Crystal  Symmetry  System  Method  Surface energy γ̄ (mean of top and bottom surfaces) [J/m²]  Azimuthally averaged mean surface stress (tensile > 0) [N/m]
chalcopyrite MgSnSb$_{2}$(101)  -  outermost layer Sb, subsurface Mg, Sb and Sn and, on the other side, outermost layer Mg, subsurface Sb and Sn  r2SCAN+rVV10  0.71  1.1
PdAl$_{2}$(100)  Fm$\bar{3}$m, No. 225  outermost layer 2 Al, subsurface Pd and, on the other side, outermost layer Pd, subsurface 2 Al  DFT-r2SCAN  1.56  1.1
cubic inverse Heusler Mn$_{2}$RhGa(100)  -  outermost layer MnGa, subsurface MnRh and, on the other side, outermost layer MnRh, subsurface MnGa  DFT-r2SCAN  1.76  2.8
Zr4Al3C6  P63/mmc  (10-10) surface, ending in Zr4C2 over Zr2Al3C5 and, on the other side, ending in Zr2Al3C5 over Zr2Al3C5  DFT-r2SCAN  3.39  -0.8